Ti substituting for Bi (next to 3 S and 3 Te) in Bi2S2Te [R3m] (1 in 14) was studied in DD-r²SCANH (remark: doubtful: the k-mesh, or the interpolation on it, may be too coarse), where its calculated widest DOS gap near the Fermi level E_F equals 0.839 eV, its cell spin magnetic moment equals 1 Bohr magnetons and its highest spin moment of any atom equals 0.355 Bohr magnetons.
Within PBEsol, the (100) surface of tetragonal Ir2EuSi2 [#139] (8.1 Å thick layer) is found to have an electronic density of states near the Fermi level (within about 0.2 eV) of 1.118 states/eV per atom, a spin polarization near E_F of 59.71 % and a highest spin moment of any atom of 6.799 Bohr magnetons.
The (100) surface of CsHgBrI2 [P21/m] (7.8 Å film) was studied in HISS, where its calculated lowest direct bandgap equals 4.098 eV.
Within r2SCAN, a neutral vacant In site (next to 3 Ag, 12 Cu and 1 In) in monoclinic In3Cu8Ag [#8] (36-atom simulation cell) is found to have an average outward breathing displacement of the defect's nearest neighbours of -0.056 Å and a maximum host-atom displacement of 0.675 Å.